Computed values

Task: estimate the transition-state theory on optB88-vdW//r2SCAN+rVV10 (no better than guessing on published processes) result for the initial uptake of tetrakis(dimethylamido)hafnium after the inhibitor acetylacetone (enol) (100 Pa; a full layer wherever it stays) on clean W(110) compared with amorphous Ta2O5 with an OH density of 4.7 nm⁻² (precursor at 10 Pa) (remark: r2SCAN+rVV10 missed its lab check on sticking probabilities; first steps on ideal surfaces, not a film's selectivity; one patch of a glass that a learned potential made; the limits are for a further step that takes 1 s or no time; the slab has a lower form; this approach missed its lab check on selectivity; uptake on W(110) may be too high).
Answer: lower limit of log_10[R_uptake(W(110))/R_uptake(Ta2O5)] at 150 °C -20.7 and upper bound on log10 of the uptake-rate ratio, W(110) to Ta2O5, at 150 °C -14.5